DFT results

1. Y3Zn2Si4 (No. 12): PET-OMat-S (machine-learned potential) (remark: without LO-TO splitting) highest zone-center phonon frequency 423 cm-1
2. Nb3SiN (No. 63): DFT-PBEsol (remark: without LO-TO splitting) highest zone-center phonon frequency 604 cm-1
3. LiFeSn2O6 (No. 15): DFT-PBEsol (remark: not the ground state; without LO-TO splitting) highest zone-center phonon frequency 651 cm-1
4. Fe2PtPd (P4/mmm): EAM (force field) (remark: without LO-TO splitting) highest zone-center phonon frequency 240 cm-1
5. In4AlN5 (No. 119): DFT-PBEsol (remark: without LO-TO splitting) highest zone-center phonon frequency 636 cm-1
6. Ir2CoPt (P4mm): DFT-PBEsol (remark: without LO-TO splitting) highest zone-center phonon frequency 253 cm-1
7. ZrMnGe2 (No. 129): PET-OMat-S (machine-learned potential) (remark: without LO-TO splitting) highest zone-center phonon frequency 280 cm-1
8. ZnGePAs (Cc): PET-MAD-S 1.6 (machine-learned potential) (remark: without LO-TO splitting) highest zone-center phonon frequency 353 cm-1